## HfTiSi [I4/mmm]
DFT (PBEsol) results
bulk modulus B_0: 145 GPa